Compound	Method	Remark	Result
GaAs, doped with 10^20 cm⁻³ Be, grown at 900 °C with anion share 1 and 10^−1 bar of hydrogen, annealed at 400 °C	VASP (PBEsol)	-	log10 of the free hole concentration p in cm⁻³ 20.00; acceptor energy level 0.0202 eV; dopant supersaturation -0.385 eV
WSe₂ grown at 1100 °C (anion share 0.65) with Nb at a doping level of 10^20.6 cm⁻³	VASP (PBEsol with hybrid band edges)	-	log10 of the free hole concentration p in cm⁻³ 20.60; log10 dopant solubility [cm^-3] 20.86; dopant supersaturation -0.171 eV
4H-SiC grown at T = 1600 °C with anion share 1 and doped with Sc to 10^16.1 cm^-3	VASP (PBEsol)	-	log10 of the free hole concentration p in cm⁻³ 15.30; acceptor energy level 0.286 eV; log10 dopant solubility [cm^-3] 15.54; dopant supersaturation 0.208 eV
CuScO₂ (dopant: Mg, doping density: 10^20.7/cm³, growth: 1100 °C at anion share 0.75 and Cu share 1)	VASP (PBEsol with hybrid band edges)	-	log10 of the free hole concentration p in cm⁻³ 18.58; log10 dopant solubility [cm^-3] 20.78; dopant supersaturation -0.0430 eV
germanium containing 10^20.6 gallium atoms per cm³ and grown at 900 °C	HSE (25% exact exchange in Si, 33% in Ge) defect energies with mass action	-	log10 of the free hole concentration p in cm⁻³ 20.60
WS₂–MoS₂ mixed crystal with 25% MoS₂ and P impurities at a density of 10^17.5 cm⁻³ (growth conditions: 1025 °C, anion share 0.5)	VASP (PBEsol)	-	log10 of the free hole concentration p in cm⁻³ 17.19; acceptor energy level 0.107 eV; dopant supersaturation -0.476 eV
SnSe, doped with 10^20.25 cm⁻³ Na, grown at 495 °C with anion share 0.7	HSE (33% exact exchange) defect energies in mass action	-	log10 of the free hole concentration p in cm⁻³ 20.20; dopant supersaturation 0.237 eV
GaAs with 35% GaP, doped with 10^18.8 cm⁻³ Mg, grown at 1000 °C with anion share 0.75 and 10^−1 bar of hydrogen, annealed at 475 °C	VASP (PBEsol with hybrid band edges)	-	log10 of the free hole concentration p in cm⁻³ 18.76; acceptor energy level 0.0269 eV; dopant supersaturation -0.102 eV
SnS grown at 340 °C (anion share 1) with Na at a doping level of 10^18.46 cm⁻³	HSE (33% exact exchange) defect energies in mass action	-	log10 of the free hole concentration p in cm⁻³ 18.57; dopant supersaturation -0.173 eV
magnesium-doped InP with a dopant concentration of 10^18 cm⁻³, annealed at 600 °C after growth at 600 °C, an anion share of 0.7 and a hydrogen partial pressure of 10^−4 bar	our DFT code (r2SCAN)	-	log10 of the free hole concentration p in cm⁻³ 17.92; acceptor energy level 0.0331 eV; common logarithm of the compensating charge per cubic centimetre 14.13; dopant supersaturation -0.238 eV
GaAs grown at 650 °C (anion share 0.3) with Zn at a doping level of 10^17 cm⁻³	VASP (PBEsol with hybrid band edges)	-	log10 of the free hole concentration p in cm⁻³ 16.98; log10 dopant solubility [cm^-3] 19.24; dopant supersaturation -0.827 eV
ZnTe grown at 950 °C (anion share 0.42) with As at a doping level of 10^18.35 cm⁻³	our DFT code (r2SCAN)	-	log10 of the free hole concentration p in cm⁻³ 18.47; log10 dopant solubility [cm^-3] 20.25; dopant supersaturation -0.896 eV
ZnSe grown at 700 °C (anion share 1) with Li at a doping level of 10^15.9 cm⁻³	HSE (33% exact exchange) defect energies with mass action	-	log10 of the free hole concentration p in cm⁻³ 15.89; common logarithm of the compensating charge per cubic centimetre 12.91; dopant supersaturation -0.933 eV
SnS–SnSe mixed crystal with 50% SnSe and Li impurities at a density of 10^19.6 cm⁻³ (growth conditions: 450 °C, anion share 1)	our DFT code (r2SCAN)	-	log10 of the free hole concentration p in cm⁻³ 19.96; common logarithm of the compensating charge per cubic centimetre 13.05; dopant supersaturation -0.164 eV
BAs grown at 900 °C (anion share 0.35) with Be at a doping level of 10^19.6 cm⁻³	VASP (PBEsol with hybrid band edges)	-	log10 of the free hole concentration p in cm⁻³ 19.60; log10 dopant solubility [cm^-3] 19.22; dopant supersaturation 0.182 eV
WS2, doped with 10^20.34 cm⁻³ Ta, grown at 650 °C with anion share 0.3	VASP (PBEsol with hybrid band edges)	-	log10 of the free hole concentration p in cm⁻³ 19.36; dopant supersaturation -0.0918 eV
MoSe₂–MoS₂ alloy (40% MoS₂) with tantalum and oxygen doping levels of 10^20.7 and 10^16.3 cm⁻³, respectively, grown at 1100 °C (anion share 0.3, hydrogen pressure 10^−4 bar) and post-annealed at 675 °C	our DFT code (r2SCAN)	hydrogen from H2 or its compound with the anion, whichever gives it the lower chemical potential	log10 of the free hole concentration p in cm⁻³ 20.70; log10 dopant solubility [cm^-3] 20.95; dopant supersaturation -0.180 eV
silicon–germanium with 5% germanium content, grown at 900 °C and doped with boron to 10^19.2 atoms/cm³	our DFT code (r2SCAN)	-	log10 of the free hole concentration p in cm⁻³ 19.20; log10 dopant solubility [cm^-3] 19.60; dopant supersaturation -0.129 eV
GaAs grown at 420 °C (anion share 0.53) with Zn at a doping level of 10^18.24 cm⁻³	our DFT code (r2SCAN)	-	log10 of the free hole concentration p in cm⁻³ 18.22; dopant supersaturation -0.552 eV
Si, doped with 10^19 cm⁻³ Ga, grown at 1100 °C	VASP (PBEsol with hybrid band edges)	-	log10 of the free hole concentration p in cm⁻³ 19.00; log10 dopant solubility [cm^-3] 19.88; dopant supersaturation -0.400 eV
B-doped diamond (C) grown at 1100 °C with a dopant concentration of 10^19 cm⁻³	VASP (PBEsol)	-	log10 of the free hole concentration p in cm⁻³ 17.73; dopant supersaturation -0.200 eV
magnesium-doped InP containing 15 mol% GaP, with a dopant concentration of 10^19.2 cm⁻³, after growth in 10^−1.5 bar of hydrogen at 1000 °C and anion share 0 followed by annealing at 375 °C	VASP (PBEsol with hybrid band edges)	-	log10 of the free hole concentration p in cm⁻³ 18.10; log10 dopant solubility [cm^-3] 19.74; dopant supersaturation -0.101 eV
MoS₂ grown at 1100 °C (anion share 0.9) with Nb at a doping level of 10^19.4 cm⁻³	our DFT code (r2SCAN)	-	log10 of the free hole concentration p in cm⁻³ 18.90; acceptor energy level 0.0980 eV; log10 dopant solubility [cm^-3] 20.89; dopant supersaturation -0.954 eV
WS₂–MoS₂ mixed crystal with 20% MoS₂ and Ta impurities at a density of 10^20.55 cm⁻³ (growth conditions: 1025 °C, anion share 0.7)	VASP (PBEsol)	-	log10 of the free hole concentration p in cm⁻³ 20.55; dopant supersaturation -0.305 eV
CuI grown at 200 °C (anion share 1) with Li at a doping level of 10^15 cm⁻³	VASP (PBEsol with hybrid band edges)	-	log10 of the free hole concentration p in cm⁻³ 19.03; acceptor energy level 0.150 eV; common logarithm of the compensating charge per cubic centimetre 16.09; log10 dopant solubility [cm^-3] 21.17; dopant supersaturation -0.579 eV
GaSb–GaAs mixed crystal with 20% GaAs and Zn impurities at a density of 10^19 cm⁻³ (growth conditions: 650 °C, anion share 0.3)	VASP (PBEsol with hybrid band edges)	-	log10 of the free hole concentration p in cm⁻³ 19.00; common logarithm of the compensating charge per cubic centimetre 15.04; dopant supersaturation -0.443 eV
GaAs grown at 900 °C (anion share 0) with Ge at a doping level of 10^17.7 cm⁻³	HSE (33% exact exchange) defect energies in mass action	-	log10 of the free hole concentration p in cm⁻³ 17.54; common logarithm of the compensating charge per cubic centimetre 13.45; log10 dopant solubility [cm^-3] 19.94; dopant supersaturation -0.931 eV
BP, doped with 10^19.05 cm⁻³ Be, grown at 1100 °C with anion share 0.4	VASP (PBEsol with hybrid band edges)	-	log10 of the free hole concentration p in cm⁻³ 18.83; acceptor energy level 0.0792 eV; common logarithm of the compensating charge per cubic centimetre 14.73; dopant supersaturation 0.0172 eV
AlSb, doped with 10^19 cm⁻³ Zn, grown at 800 °C with anion share 0.5	VASP (PBEsol with hybrid band edges)	-	log10 of the free hole concentration p in cm⁻³ 19.00; acceptor energy level 0.0335 eV; log10 dopant solubility [cm^-3] 19.80; dopant supersaturation -0.343 eV
Si, doped with 10^19 cm⁻³ Al, grown at 800 °C	VASP (PBEsol with hybrid band edges)	-	log10 of the free hole concentration p in cm⁻³ 19.00; acceptor energy level 0.0327 eV; common logarithm of the compensating charge per cubic centimetre 14.52; log10 dopant solubility [cm^-3] 18.58; dopant supersaturation 0.158 eV
Si, doped with 10^20.4 cm⁻³ B, grown at 1200 °C	HSE (25% exact exchange in Si, 33% in Ge) defect energies with mass action	-	log10 of the free hole concentration p in cm⁻³ 20.40; log10 dopant solubility [cm^-3] 19.68; dopant supersaturation 0.420 eV
GaP grown at 850 °C (anion share 0.6) with Be at a doping level of 10^17.25 cm⁻³	VASP (PBEsol)	-	log10 of the free hole concentration p in cm⁻³ 17.22; log10 dopant solubility [cm^-3] 20.06; dopant supersaturation -1.08 eV